Calculated properties

According to DFT (LDA), trigonal WMoN2 (11-20) in P3m1 (4.3 Å film) has a mean distance to the nearest neighbour of 1.937 Å, a distance between the film's outermost nuclei of 3.136 Å and a shortest distance between two atoms of 1.899 Å.
At the DFT (PBEsol) level, tetragonal LaNiBP (100) in P4/nmm (8.1 Å film) shows a mean distance to the nearest neighbour of 2.144 Å, a distance between the film's outermost nuclei of 6.572 Å and a shortest distance between two atoms of 1.877 Å.